DFT results

Q: What does r²SCAN on r²SCAN+rVV10 geometries give for a C atom (in C8H11O2Si; bonded to 3 H and O; one of 2 alike) of the adsorbed product of the step Si-H* + SiPh(OMe)3 → Si-SiPh(OMe)2* + MeOH on Si(100)-(2×1), with one H on each dimer atom (coverage 0.85 per nm²) (remark: the product may have lower forms)?
A: The ground-state partial charge on C from Bader analysis is 0.44 e, the final-state partial charge on C from Bader analysis, including the charge of the core hole is -0.58 e and the Bader electron gain ΔN of the adsorbate in response to core ionization (overestimates the transferred charge) is 0.36.

Task: estimate the r²SCAN+rVV10 result for the reaction [C2H3O2]* + AlMe3 → Me* + [C2H3O2]AlMe2* (AlMe3 = trimethylaluminium) at a full inhibitor layer of acetic acid (bound by AcOH → C2H3O2* + ½ H2; 7.6 per nm²) on clean (0001) surface of ruthenium (A = 1.57 nm² per cell).
Answer: r‡(Al–O) for the reacting atoms 3.08 angstrom, r‡(Al–C) for the reacting atoms 2.12 angstrom, r‡(C–Ru) for the reacting atoms 3.49 angstrom and r‡(O–Ru) for the reacting atoms 2.16 angstrom

Q: What does rev-vdW-DF2 on r²SCAN+rVV10 geometries give for single Mo atom on free-standing graphene with a six-atom vacancy (one ring removed) whose 6 edge atoms are each terminated by one H (remark: not checked against measurements; assumes that the spin changes freely)?
A: The ΔE‡ for passage through the sheet, relative to the landing site is 2.42 eV.

Q: What does r²SCAN with semicore states give for a Zn atom (bonded to 4 O at 1.90 to 2.17 Å) in non-crystalline In–Ga–Zn oxide with [In]:[Ga]:[Zn] = 1:3:6 (melt-quench model no. 1, without defects) (remark: such values missed their lab check; a learned potential made the glass)?
A: The nuclear quadrupole coupling constant C_Q of ⁶⁷Zn is 28.7 MHz.

Task: estimate the r²SCAN on r²SCAN+rVV10 geometries result for a surface Hf atom (bonded to 6 O, and to N of the adsorbate; 1.5 Å below the adsorbate-free surface's top heavy atom) beside the adsorbed product of the step O-Hf(NEt2)3* + H2O → O-Hf(NEt2)2(OH)* + HNEt2 (earlier: Hf(NEt2)4 binds at O-H and loses NEt2 as HNEt2) on hydroxylated monoclinic HfO2(-111), with 2.3 terminal OH and 2.3 bridging OH per nm² (coverage 0.76 per nm²) (remark: the product may have lower forms).
Answer: ground-state partial charge on Hf from Bader analysis 2.65 e and final-state partial charge on Hf from Bader analysis, including the charge of the core hole 2.76 e

Q: What does r²SCAN give for interstitial N in beta-silicon nitride in P6$_3$/m (charge -1, C1 symmetry, local vibrational mode: the highest of 2 found about its light atoms, in a phonon gap) (remark: its lab check passed, but had no case like this; the structure may be metastable in r2SCAN; the defect has a further local mode, which wasn't calculated)?
A: The ν$_{harm}$(¹⁵N) − ν$_{harm}$(¹⁴N) for isotopic substitution of the defect N is -8.1 cm^-1 and the Δω$_{harm}$ (¹⁴N → ¹⁵N, one N at 1.54 Å from the defect N) is -6.9 cm^-1.

Task: estimate the r²SCAN-D4//ωB97X-D3(BJ) result for the gas-phase ion-pair formation e⁻ + PH(NMe2) → PH⁻ + NMe2⁺ + e⁻ (remark: not checked against measurements; a ground state's spin is unsure; the ion is taken intact, though it has a lower isomer).
Answer: thermodynamic threshold energy at 0 K 10.37 eV

Task: estimate the ωB97M-V//ωB97X-D3(BJ) result for the gas-phase dissociation ZrCpCl3⁻ → ZrCl3 + Cp⁻ (remark: not checked against measurements).
Answer: energy change on dissociation at 0 K 3.62 eV

Task: estimate the r²SCAN+SOC + Boltzmann transport with a constant mean free path result for CaIrIn4 in Pmma (r2SCAN structure, axes b < c < a) (remark: the same calculation in r2SCAN missed its lab check).
Answer: apparent charge-carrier density from the modulus of the mean Hall constant at 295 K 1.07 ×10²² cm⁻³ and Hall mobility at 295 K normalized to a 1 nm mean free path 1.85 cm² V⁻¹ s⁻¹

Task: estimate the B2GP-PLYP-D3(BJ)//ωB97X-D3(BJ) result for the gas-phase dissociative electron attachment e⁻ + VO(OiPr) → VO⁻ + OiPr (remark: not checked against measurements; spin-contaminated).
Answer: thermodynamic threshold energy at 0 K 3.12 eV

Q: What does ωB97M-V/SMD//B3LYP-D4 give for the aqueous-phase Si-Si bond-breaking reaction of OH⁻ with the SiF-Si dimer of a nine-atom Si(100) cage saturated with hydrogen (a cluster model of silicon) (extra explicit waters: 3, etchant: 1 M, mechanism: associative) (remark: this method missed its lab check)?
A: The Gibbs free energy of the reactant complex relative to the separated reactants at 25 °C is 32.3 kJ/mol, the free energy of TS1 (Si–O formation with H transfer) relative to the isolated reactants at 25 °C is 37.4 kJ/mol, the relative Gibbs energy of intermediate 1 (adduct, 25 °C, separated reactants = 0) is -31.3 kJ/mol, the G$_{rel}$ of the second TS (Si–Si bond rupture, 25 °C, zero at the isolated reactants) is -22.6 kJ/mol, the relative Gibbs energy ΔG of INT2 (bond cleaved, incoming group bound to the central atom, 25 °C, separated reactants as zero) is -33.3 kJ/mol and the free energy of the H-transfer transition state TS3 relative to the isolated reactants at 25 °C is -20.0 kJ/mol.

Q: What does TASK give for C on O's site near the interface of amorphous Al2O3 on amorphous InGaZnO4 (1.2 Å into the amorphous InGaZnO4 from interface 1) (remark: one site in one model; one charge is only metastable; the glass itself may hold the carrier; its depth differs with its charge; the same calculation in HSE06 missed its lab check)?
A: The -1/-2 trap level above the valence band edge of amorphous InGaZnO$_4$ is 3.04 eV.

Task: estimate the ωB97X-D3(BJ) result for gaseous AlMe2(SH)⁻ (doublet, anion of: dimethyl(sulfanyl)aluminium).
Answer: Al–C interatomic distance (central atom to ligand) 2.008 angstrom, r(Al-S) 2.315 angstrom, C–Al–C angle 113 deg, smallest C–Al–S bond angle 104 deg and maximum C-Al-S angle 109 deg

Q: What does HSE06-D3(BJ)//r²SCAN+rVV10 give for the reaction CCTBA → CO* + C11H10Co2O5* (dissociative adsorption) on pristine α-Al$_2$O$_3$(0001) (A = 1.37 nm² per surface cell) (remark: r2SCAN+rVV10 missed its lab check on barriers; a lower path may exist; a more strongly bound state lies off this path; its electronic state is in doubt)?
A: The E$_a$ (relative to the adsorbed state) is 1.73 eV and the overall reaction barrier, maximum energy rise from any state to a subsequent state is 1.73 eV.

Task: estimate the RPBE on r²SCAN+rVV10 geometries result for one Cr atom on free-standing monolayer GaSe with one Se vacancy in the upper face (remark: the same calculation in r2SCAN+rVV10 missed its lab check; the highest hop lies on one face, not in the crossing).
Answer: transition-state energy relative to the isolated atom, for passage through the sheet -0.57 eV and relative energy of the pass-through transition state (zero: adatom on pristine sheet) 0.02 eV

Q: What does r²SCAN + Boltzmann transport with a constant relaxation time give for orthorhombic LuPd$_2$Si in Pnma (crystal structure from r²SCAN, lattice constants ordered c < b < a) (remark: this method missed its lab check on Hall coefficients for a constant mean free path; so anisotropic that a polycrystal's value can lie far from the mean)?
A: The ordinary Hall coefficient R$_0$ at 295 K in a weak field parallel to a (negative for electron-like carriers) is -10.1 ×10⁻¹⁰ m³/C, the initial slope dρ_H/dB of the ordinary Hall resistivity for B ∥ b at 295 K (negative if electron-like) is -4.45 ×10⁻¹⁰ m³/C, the ordinary Hall coefficient R$_0$ in the low-field limit (T = 295 K, H ∥ c, negative for electrons) is -4.84 ×10⁻¹⁰ m³/C and the low-field ordinary Hall constant at 295 K, averaged over field directions (positive if hole-like) is -6.47 ×10⁻¹⁰ m³/C.

Q: What does r²SCAN+rVV10 give for AlMe3 adsorbed on bare NiAl(110) (coverage 1.08 per nm², intact) (remark: this method missed its lab check; counts from the monomer, though the vapour can be largely dimers)?
A: The adsorbate binding energy E$_b$ (more negative = stronger binding) is -1.06 eV.

Task: estimate the optB88-vdW//rev-vdW-DF2 result for SiH$_3$CH$_3$(a) → SiH$_2$CH$_3$(a) + H(a) on CoSi(100)-Co/Si (remark: the same calculation in rev-vdW-DF2 missed its lab check; it probably has a faster way to split).
Answer: activation energy (E$_a$) relative to the adsorbed reactant state 0.23 eV and E$_{TS}$ relative to the gas-phase reactant -0.88 eV

Task: estimate the r²SCAN+rVV10 result for Sr-doped m-HfO$_2$ (P21/c), 3.12 cat% Sr, with 1.56% compensating O vacancies (ε$_{xx}$ = ε$_{yy}$ = +3% referred to the polar phase's (001) plane, this phase's own lowest-energy orientation, one SQS realization, Hf$_{31}$SrO$_{63}$).
Answer: V/N$_{cation}$ 35.06 Å^3 and mean biaxial stress (tension positive) 3.5 GPa

Q: What does PW6B95-D3(BJ)//ωB97X-D3(BJ) give for the gas-phase reaction Ru(C2H5)Cp(CO)2 + SiCl(OSiH3)3 → RuCpCl(CO)2 + Si(OSiH3)3(CH2CH3) (second reactant: a molecular model of a chloride; surface modeled: silica) (remark: not checked against measurements)?
A: The TS enthalpy at 298 K relative to separated reactants (singlet pathway, step 2 of 2) is 113.1 kJ/mol.

Q: What does HSE06 + Boltzmann transport with a constant mean free path give for Cs5Hg19 in I4/m (r2SCAN structure) (remark: the same calculation in r2SCAN missed its lab check)?
A: The ordinary Hall coefficient R$_0$ at 295 K in a weak field parallel to a (negative for electron-like carriers) is -36.7 ×10⁻¹⁰ m³/C, the ordinary Hall coefficient R$_0$ in the low-field limit (T = 295 K, H ∥ c, negative for electrons) is -22.5 ×10⁻¹⁰ m³/C and the low-field ordinary Hall constant at 295 K, averaged over field directions (positive if hole-like) is -32.0 ×10⁻¹⁰ m³/C.

Q: What does binary-encounter-Bethe (BEB) theory on Hartree-Fock orbitals with an ωB97M-V threshold give for gaseous ReO2(OMe) (name: methoxodioxorhenium) (remark: not checked against measurements; Hartree-Fock's electronic state may differ from DFT's)?
A: The total cross section for ionization by electron impact at 10 eV is 0.0785 Å², the total cross section for ionization by electron impact at 12 eV is 0.342 Å², the total cross section for ionization by electron impact at 15 eV is 0.899 Å², the total cross section for ionization by electron impact at 20 eV is 2.79 Å², the total cross section for ionization by electron impact at 30 eV is 6.16 Å² and the total cross section for ionization by electron impact at 50 eV is 9.35 Å².

Q: What does HSE give for Cu substituting for Si in sinoite (disilicon dinitride oxide) (charge 0, spin 3/2, about C1 symmetry, nucleus: Si with 1 O at 1.61 Å and 3 N at 1.70 to 1.75 Å, 3.11 Å from the atom with the most spin)?
A: The Voronoi spin population of the atom is 0.005 electrons, the spin-up minus spin-down s occupation in the atom's PAW sphere is -0.003 electrons, the N$_p$↑ − N$_p$↓ in the atom's PAW sphere is -0.006 electrons and the d contribution to the site's PAW-sphere spin magnetisation is 0.007 electrons.

Task: estimate the transition-state theory on r²SCAN-D4//PBE0-D3(BJ) with Lindemann falloff result for the gas-phase reaction SiH3N(CH3)2 → SiHN(CH3)2 + H2 (remark: the same calculation in ωB97M-V missed its lab check on main-group rates).
Answer: log10 k(T, p) in s⁻¹ for T = 300 °C, p = 100 Pa, bath gas N$_2$ -8.3